Computed values

Task: estimate the DFT-PBEsol result for the (100) surface of MgPb (space group C2/m) (21.9 Å film) (remark: doubtful).
Answer: density of states N(E) averaged over approximately EF ± 0.2 eV 0.375 states/eV per atom